α-Al2O3 (space group R-3c), interstitial Ge, in the lowest form on its migration path by HSE06 (remark: a rival form or path lies close; not checked against measurements) -> lowest principal value of the elastic dipole (positive if it expands the crystal) (charge +4, Fermi level at the valence band top) 8.7 eV, middle principal value of the elastic dipole (positive if it expands the crystal) (charge +4, Fermi level at the valence band top) 10.3 eV, highest principal value of the elastic dipole (positive if it expands the crystal) (charge +4, Fermi level at the valence band top) 61.2 eV
β-Si3N4 (space group P63/m), C on Si's site next to a vacancy of N, in its lowest form at each charge by DD-r²SCAN (remark: not checked against measurements) -> lowest principal value of the elastic dipole (positive if it expands the crystal) (charge +3, Fermi level at the valence band top) -22.1 eV, middle principal value of the elastic dipole (positive if it expands the crystal) (charge +3, Fermi level at the valence band top) -0.7 eV, highest principal value of the elastic dipole (positive if it expands the crystal) (charge +3, Fermi level at the valence band top) 11.3 eV
bixbyite diindium trioxide, Fe_In, in its lowest form at each charge by HSE06 (remark: the supercell may bias an open shell's anisotropy; not checked against measurements) -> lowest principal value of the elastic dipole (positive if it expands the crystal) (charge +2, Fermi level at the valence band top) -11.4 eV, middle principal value of the elastic dipole (positive if it expands the crystal) (charge +2, Fermi level at the valence band top) -11.4 eV, highest principal value of the elastic dipole (positive if it expands the crystal) (charge +2, Fermi level at the valence band top) -5.1 eV
α-quartz silicon(IV) oxide (space group P3_221), C_Si-Cu_i complex, in its lowest form at each charge by HSEsol (remark: not checked against measurements) -> lowest principal value of the elastic dipole (positive if it expands the crystal) (charge +1, Fermi level at the valence band top) -9.1 eV, middle principal value of the elastic dipole (positive if it expands the crystal) (charge +1, Fermi level at the valence band top) -6.1 eV, highest principal value of the elastic dipole (positive if it expands the crystal) (charge +1, Fermi level at the valence band top) -1.7 eV
gallium mononitride (GaN), Be_i, in the lowest form on its migration path by r2SCAN (remark: a rival form or path lies close; not checked against measurements) -> lowest principal value of the elastic dipole (positive if it expands the crystal) (charge +2, Fermi level at the valence band top) 9.2 eV, middle principal value of the elastic dipole (positive if it expands the crystal) (charge +2, Fermi level at the valence band top) 9.3 eV, highest principal value of the elastic dipole (positive if it expands the crystal) (charge +2, Fermi level at the valence band top) 9.3 eV
InGaZnO4 (space group P2/m), N on O's site next to W on In's site, with its cations ordered, in its lowest form at each charge by HSE06 (remark: the supercell may bias an open shell's anisotropy; not checked against measurements) -> lowest principal value of the elastic dipole (positive if it expands the crystal) (charge +1, Fermi level at the valence band top) -4.0 eV, middle principal value of the elastic dipole (positive if it expands the crystal) (charge +1, Fermi level at the valence band top) -3.9 eV, highest principal value of the elastic dipole (positive if it expands the crystal) (charge +1, Fermi level at the valence band top) 5.0 eV
monoclinic HfO2 (space group P21/c), F on O's site next to Si on Hf's site, in its lowest form at each charge by r2SCAN (remark: the supercell may bias an open shell's anisotropy; not checked against measurements) -> lowest principal value of the elastic dipole (positive if it expands the crystal) (charge 0) -2.3 eV, middle principal value of the elastic dipole (positive if it expands the crystal) (charge 0) 1.5 eV, highest principal value of the elastic dipole (positive if it expands the crystal) (charge 0) 4.4 eV
elemental silicon (Si), C_Si-C_i complex, in its lowest form at each charge by r2SCAN -> lowest principal value of the elastic dipole (positive if it expands the crystal) (charge -1, Fermi level at the valence band top) -11.6 eV, middle principal value of the elastic dipole (positive if it expands the crystal) (charge -1, Fermi level at the valence band top) -11.4 eV, highest principal value of the elastic dipole (positive if it expands the crystal) (charge -1, Fermi level at the valence band top) 6.6 eV
aluminium nitride (AlN), H_i-N_i complex, in its lowest form at each charge by DD-r²SCAN (remark: not checked against measurements) -> lowest principal value of the elastic dipole (positive if it expands the crystal) (charge 0) 10.6 eV, middle principal value of the elastic dipole (positive if it expands the crystal) (charge 0) 16.6 eV, highest principal value of the elastic dipole (positive if it expands the crystal) (charge 0) 20.2 eV
4H-carborundum, B_C, in its lowest form at each charge by DD-r²SCAN (remark: not checked against measurements) -> lowest principal value of the elastic dipole (positive if it expands the crystal) (charge +1, Fermi level at the valence band top) 5.1 eV, middle principal value of the elastic dipole (positive if it expands the crystal) (charge +1, Fermi level at the valence band top) 5.1 eV, highest principal value of the elastic dipole (positive if it expands the crystal) (charge +1, Fermi level at the valence band top) 10.4 eV
aluminium arsenide (AlAs), O_As, in its lowest form at each charge by HSE06 (remark: not checked against measurements) -> lowest principal value of the elastic dipole (positive if it expands the crystal) (charge -1, Fermi level at the valence band top) -18.3 eV, middle principal value of the elastic dipole (positive if it expands the crystal) (charge -1, Fermi level at the valence band top) -15.4 eV, highest principal value of the elastic dipole (positive if it expands the crystal) (charge -1, Fermi level at the valence band top) -2.5 eV
beta-Ga2O3 (space group C2/m), Cu on Ga's site, in its lowest form at each charge by HSE06 (remark: the supercell may bias an open shell's anisotropy; not checked against measurements) -> lowest principal value of the elastic dipole (positive if it expands the crystal) (charge +1, Fermi level at the valence band top) -2.9 eV, middle principal value of the elastic dipole (positive if it expands the crystal) (charge +1, Fermi level at the valence band top) 1.7 eV, highest principal value of the elastic dipole (positive if it expands the crystal) (charge +1, Fermi level at the valence band top) 3.0 eV